Simulation summary

AgCu2 (space group I4/mmm)
functional: HSE
remark: doubtful
average band velocity magnitude at EF: 12.12 10⁵ m/s